Simulation summary

Crystal; Functional; Remark; Thermochemical threshold at 0 K [eV]
the gas-phase dissociative electron attachment e⁻ + WCl6 → WCl5 + Cl⁻; CCSD(T)//ωB97X-D3(BJ); "not checked against measurements; some of this molecule's thresholds have a large triples correction"; -1.46